Crystal  Space group  Method  Result
Y$_{2}$Cu$_{2}$In  P4/mbm  r²SCAN  calculated band gap E$_{g}$ 0.0 eV
europium disilicate (Eu$_{2}$Si$_{2}$O$_{7}$)  C2/m  r²SCAN  shear modulus μ 48 GPa; elastic modulus 130 GPa